Simulation summary

Compound  Space group  System  Theory  Result
SrZrN2  P63mc  no spin  r²SCAN+rVV10  theoretical density 5.87 g/cm^3; atomisation energy per atom 5.90 eV/atom
LiTi2(PO4)3  R-3c  -  r²SCAN+rVV10  theoretical density 2.97 g/cm^3; decomposition energy (negative if stable) -11 meV per atom; atomisation energy per atom 5.93 eV/atom
triclinic Y6PdBr10  P-1  -  r²SCAN+rVV10  theoretical density 4.56 g/cm^3; decomposition energy (negative if stable) 14 meV per atom; atomisation energy per atom 4.47 eV/atom
monoclinic BiZrO3(IO3)  P21/c  -  r²SCAN+rVV10  theoretical density 7.09 g/cm^3; decomposition energy (negative if stable) 46 meV per atom; atomisation energy per atom 4.80 eV/atom
CoNiSnSb  P3m1  -  r2SCAN  theoretical density 8.86 g/cm^3; decomposition energy (negative if stable) 53 meV per atom; atomisation energy per atom 3.90 eV/atom; Fermi-level density of states 0.54 per eV per atom
orthorhombic NbPdSi  Pnma  -  r2SCAN  theoretical density 8.36 g/cm^3; decomposition energy (negative if stable) -19 meV per atom; atomisation energy per atom 5.78 eV/atom; Fermi-level density of states 0.55 per eV per atom
trigonal NbSbSeS  P3m1  -  LDA  theoretical density 6.41 g/cm^3; Fermi-level density of states 0.27 per eV per atom
hexagonal Rh3PbSn2  P6/mmm  -  r2SCAN  theoretical density 10.50 g/cm^3; decomposition energy (negative if stable) -23 meV per atom; atomisation energy per atom 4.67 eV/atom; Fermi-level density of states 0.28 per eV per atom